{"compound": "trigonal FrRbAg2Te2", "space_group": "P-3m1", "method": "DFT (PBEsol)", "theoretical E_gap [eV]": 0.38}
{"compound": "trigonal HfTi2Zn3", "space_group": "P-3m1", "method": "PBEsol+DMFT", "largest long-lived d-shell local moment in the paramagnetic state [Bohr magnetons]": 0.216, "largest instantaneous d-shell moment m_inst [Bohr magnetons]": 1.736, "m*/m_band": 1.234}
{"compound": "orthorhombic CaHOF", "space_group": "Pmn21", "method": "DFT-LDA", "mean atomic volume [Å³/atom]": 11.3}
{"compound": "cubic BaIn2O4", "space_group": "Fd-3m", "system": "at 6 GPa", "method": "r2SCAN+D3(BJ)", "static dielectric constant ε0": 9.8}
{"compound": "L10 CoPt", "method": "hybrid DFT (HSE06)", "remark": "doubtful: the cell isn't fully relaxed", "lowest zone-centre optic mode frequency (negative when imaginary) [cm^-1]": 171.8}
{"compound": "orthorhombic V5Mo3", "space_group": "Pmm2", "method": "DFT (r2SCAN)", "bulk resistivity at room temperature [micro-ohm cm]": 15.2}
{"compound": "monoclinic CdZn3Se2Te2", "space_group": "Cm", "method": "PET-MAD-S 1.6+D3(BJ) (machine-learned potential)", "mean atomic volume [Å³/atom]": 26.6}
{"compound": "CaZn2SeO6", "space_group": "R3", "method": "r2SCAN+D3(BJ)", "remark": "without LO-TO splitting", "highest phonon wavenumber at q = 0 (without LO–TO splitting) [cm^-1]": 728}
{"compound": "Ti2InN", "space_group": "R3m", "method": "DFT (r2SCAN)", "bulk resistivity at room temperature [micro-ohm cm]": 34.3}
{"compound": "InAuCu2Sn8", "space_group": "I4/mmm", "method": "MACE-MPA-0 (machine-learned potential)", "remark": "without LO-TO splitting", "highest phonon wavenumber at q = 0 (without LO–TO splitting) [cm^-1]": 130}
{"compound": "orthorhombic Ta5Zr", "space_group": "Cmmm", "method": "DFT (PBEsol)", "lowest zone-centre optic mode frequency (negative when imaginary) [cm^-1]": 58.19}
{"compound": "monoclinic IrSiS", "space_group": "P21/c", "method": "DFT (r2SCAN)", "average distance from the S site to its 4 nearest neighbors [Å]": 2.419}